DFT results

At the HISS level, rhombohedral VFe₄AlSi₂ (R3̄m) (under biaxial strain of -0.75% in the (101̄0) plane) (remark: without LO-TO splitting) shows a maximum zone-center phonon frequency (no LO-TO splitting) of 437 1/cm.

At the DFT-PBEsol level, tetragonal ordered Cs₀.₅K₁.₅Se (P4̄m2) shows an incompressibility of 16 GPa.

According to DFT-PBEsol, W3VSi2C6 (P3m1) (at 10 GPa) (remark: without LO-TO splitting) has a maximum zone-center phonon frequency (no LO-TO splitting) of 817 1/cm.

At the DFT-PBEsol level, monoclinic NaAg₃Sr₂S₄ (Cm) shows an incompressibility of 58 GPa.

According to DFT-PBEsol, orthorhombic Mg₂PtO₄ (Cmmm) (remark: without LO-TO splitting) has a maximum zone-center phonon frequency (no LO-TO splitting) of 589 1/cm.

At the DFT-HSE06 level, monoclinic CuAgGe₂N₂O₂ (Pm) shows a calculated band-gap energy of 2.2 eV.

At the B1WC level, monoclinic CaAl₂O₄ (P2₁/m) ([100] axis strained by +2.4%, remaining dimensions unchanged) shows a calculated direct band gap of 6.571 eV.

According to DFT-HSE06, monoclinic LaHgHfBi₃ (P2₁/m) has a mean atomic volume of 29 Å^3/atom.

According to SevenNet-0 (machine-learned potential), hexagonal CsSrCO₃F (P6̄m2) has a modulus of rigidity (Hill average) of 19.77 GPa, a Hill-averaged Young's modulus of 51.27 GPa, an elastic stiffness coefficient c11 of 71.56 GPa, an elastic stiffness coefficient c12 of 27.94 GPa, an elastic stiffness coefficient c13 of 25.07 GPa and an elastic stiffness coefficient c33 of 78.25 GPa.

According to DFT-PBEsol, tetragonal Nb₄Ni₄SiGe₃ (I4mm) (-0.75% uniaxial strain parallel to [110]) has a DOS near EF (about ±0.4 eV) of 0.713 states/eV per atom, an energy difference ΔE with respect to the unstrained lattice of 0.373 meV atom⁻¹ and a σ (uniaxial, tension positive) of -1.298 GPa.

According to DFT-PBEsol, trigonal Lu₂AuCuGe₂ (P3m1) has a D_calc of 11.38 g/cm3, an average nearest-neighbor distance ⟨dNN⟩ of 2.650 Å, a unit-cell parameter a of 4.297 Å, a cell length c of 6.898 Å and an average Lu-site bond length (14 nearest neighbors) of 3.092 Å.

At the DFT-r2SCAN level, cubic ZrNbMoIr (F4̄3m) shows a DOS near EF (about ±0.2 eV) of 0.396 states/eV per atom, a mean magnitude of the group velocity on the Fermi surface of 3.801 10⁵ m/s, a directionally averaged bare plasma frequency of 3.551 eV and a ρ × λ (directional average) of 23.16 10⁻¹⁶ Ω m².